* Na2BaCuV2O8 in C2/c: r2SCAN meta-GGA mean on site force constant (Na) 49 N/m, mean on site force constant (Ba) 98 N/m, mean on site force constant (Cu) 188 N/m, mean on site force constant (V) 807 N/m, mean on site force constant (O) 230 N/m